Computed values

Task: estimate the PET-OMAD-S (machine-learned potential) result for As1 N3 Nb1 Ta3 (space group Cm, #8) (remark: without LO-TO splitting).
Answer: highest phonon wavenumber at q = 0 (without LO–TO splitting) 533 1/cm

Task: estimate the r2SCAN result for SrMg5Te6 (space group C2/m).
Answer: hole effective mass m$_{h}$* harmonically averaged over directions 0.353 mₑ

Task: estimate the r2SCAN result for Li2 Nb1 O6 P1 (space group R-3, #148) (remark: without LO-TO splitting).
Answer: highest phonon wavenumber at q = 0 (without LO–TO splitting) 930 1/cm

Task: estimate the r2SCAN result for CrB4 (space group Immm) (-0.8% uniaxial strain along [100]).
Answer: DOS near E$_{F}$ (about ±0.2 eV) 0.091 states/eV per atom, energy difference ΔE with respect to the unstrained lattice 0.676 meV/atom and applied uniaxial stress (σ > 0 for tension) -3.861 GPa

Task: estimate the BLYP+D3(BJ) result for Bi2 Ca1 O6 (space group P-31m, #162) (biaxially strained by -1% in the (0001) plane).
Answer: volume 15 Å³/atom

Task: estimate the HISS result for Al1 Fe4 Si2 V1 (space group R-3m, #166).
Answer: calculated minimum vertical band gap 2.217 eV, isotropic shear modulus μ (Hill approximation) 213.7 GPa, E$_{Hill}$ 515.3 GPa, C11 580.2 GPa, C12 152.2 GPa and C13 145.4 GPa

Task: estimate the r2SCAN result for Cd2 Se1 Te2 Zn1 (space group P3m1, #156).
Answer: CBM effective mass 0.10 mₑ

Task: estimate the r2SCAN result for Mo5 Rh2 Ta1 (space group P-4m2, #115).
Answer: formation energy -0.1 eV/atom

Q: What does PBEsol give for Ca2Au2AsSb (space group P3m1)?
A: The formation energy is -0.8 eV/atom.

Task: estimate the r2SCAN result for Hg4 S1 Te5 Zn2 (space group P3m1, #156).
Answer: volumetric mass density 7.050 g/cm3, mean NN distance 2.676 angstrom, a-axis lattice constant 4.459 angstrom, c-axis lattice parameter 21.93 angstrom and average Zn-site bond length (4 nearest neighbors) 2.647 angstrom

Q: What does PBEsol give for As1 Ba2 (space group I4/mmm, #139)?
A: The formation energy is -0.9 eV/atom.

Task: estimate the HSE06 result for Ru5Ni (space group P-6m2).
Answer: C33 634.5 GPa, C44 154.1 GPa, Poisson's ratio ν$_{H}$ in the Hill approximation 0.266, longitudinal acoustic velocity (polycrystalline average) 6.865 km/s, polycrystalline transverse sound velocity 3.877 km/s and Debye characteristic temperature from elastic data 548.2 K